Simulation summary

- rhombohedral Au<sub>2</sub>C<sub>2</sub>Ta<sub>3</sub> (R-3m, #166): r²SCAN, at 300 K with vibrations equilibrium volume at 300 K (r2SCAN + phonons) 14.41 A^3/atom
- hexagonal AgS<sub>8</sub>Ta<sub>4</sub> (P6<sub>3</sub>/mmc, #194): r²SCAN, at 300 K with vibrations equilibrium volume at 300 K (r2SCAN + phonons) 20.29 A^3/atom
- Sc2Ir3Al9 (C2/c): r²SCAN, at 300 K with vibrations equilibrium volume at 300 K (r2SCAN + phonons) 16.03 A^3/atom
- trigonal As<sub>6</sub>InSi<sub>18</sub> (P-31m, #162): r²SCAN, at 300 K with vibrations equilibrium volume at 300 K (r2SCAN + phonons) 23.20 A^3/atom